- Ti4Ta2Nb2W (P-1): DFT-r2SCAN colour parameter L* 75, a* 5, CIELAB b* 0.00, colour coordinate C* (CIELAB) 5
- SrCu₂Sn (R3̄m, rhombohedral): DFT-r2SCAN colour parameter L* 80, a* 0.00, CIELAB b* 18, colour coordinate C* (CIELAB) 18
- La4P3Se (Cmmm): r2SCAN+rVV10 colour parameter L* 61, a* -1, CIELAB b* 0.00, colour coordinate C* (CIELAB) 1
- CaMoNiP₂ (I4̄m2, tetragonal): DFT-r2SCAN colour parameter L* 75, a* -9, CIELAB b* 11, colour coordinate C* (CIELAB) 14
- Ta₃Mo₈ (C2/m, monoclinic): DFT-r2SCAN colour parameter L* 81, a* 2, CIELAB b* 1, colour coordinate C* (CIELAB) 2
- Y₂ScAgO (P4/mmm, tetragonal): DFT-r2SCAN colour parameter L* 78, a* -9, CIELAB b* 4, colour coordinate C* (CIELAB) 10
- USbS (P4/nmm): DFT-r2SCAN colour parameter L* 67, a* 7, CIELAB b* 5, colour coordinate C* (CIELAB) 8
- La₂PdPt₃Zn₄ (P4̄m2, tetragonal): DFT-r2SCAN colour parameter L* 76, a* 7, CIELAB b* 4, colour coordinate C* (CIELAB) 8
- Ag4SF3 (P2/c): DFT-r2SCAN colour parameter L* 47, a* 0.00, CIELAB b* -2, colour coordinate C* (CIELAB) 2
- Sc₄Rh₂Ag (R3̄m, rhombohedral): DFT-r2SCAN colour parameter L* 72, a* 4, CIELAB b* 7, colour coordinate C* (CIELAB) 8
- CaPt₂Al (Pmmn, orthorhombic): DFT-r2SCAN colour parameter L* 80, a* 2, CIELAB b* 7, colour coordinate C* (CIELAB) 7
- TaNiPt (Ama2, orthorhombic): DFT-r2SCAN colour parameter L* 77, a* 0.00, CIELAB b* -3, colour coordinate C* (CIELAB) 3
- CaMg₁₄Zr (P6̄m2, hexagonal): DFT-r2SCAN colour parameter L* 91, a* 0.00, CIELAB b* 1, colour coordinate C* (CIELAB) 1
- La₂Pt₆Sb (C2/m, monoclinic): DFT-r2SCAN colour parameter L* 77, a* 2, CIELAB b* 5, colour coordinate C* (CIELAB) 5
- LaRuRh₂B (P4/mmm, tetragonal): DFT-r2SCAN colour parameter L* 76, a* -2, CIELAB b* -4, colour coordinate C* (CIELAB) 5
- Hf2WIn (P4/mmm): DFT-r2SCAN colour parameter L* 75, a* 0.00, CIELAB b* 1, colour coordinate C* (CIELAB) 1
- ordered Nb₂Ga₀.₅Al₀.₅ (P4/mcc, tetragonal): DFT-r2SCAN colour parameter L* 80, a* -2, CIELAB b* 1, colour coordinate C* (CIELAB) 2
- LaMg₁₆Al₁₂ (I4̄3m, cubic): DFT-r2SCAN colour parameter L* 91, a* 0.00, CIELAB b* 0.00, colour coordinate C* (CIELAB) 0.00
- Sc₂MgNi₂ (P4/mbm, tetragonal): DFT-r2SCAN colour parameter L* 78, a* 4, CIELAB b* 0.00, colour coordinate C* (CIELAB) 4
- La2MgRh5B2 (P4/mbm): DFT-r2SCAN colour parameter L* 73, a* 1, CIELAB b* 1, colour coordinate C* (CIELAB) 1
- SrSn3Se4 (Cmmm): r2SCAN+rVV10 colour parameter L* 74, a* -2, CIELAB b* 0.00, colour coordinate C* (CIELAB) 2
- ScNi₄B (P6/mmm, hexagonal): DFT-r2SCAN colour parameter L* 84, a* -1, CIELAB b* 4, colour coordinate C* (CIELAB) 4
- ScPd₄CuGa₂ (P4/mmm, tetragonal): DFT-r2SCAN colour parameter L* 74, a* -2, CIELAB b* -1, colour coordinate C* (CIELAB) 2
- NdAuPb (P6₃/mmc, hexagonal): DFT-r2SCAN colour parameter L* 76, a* 3, CIELAB b* 2, colour coordinate C* (CIELAB) 3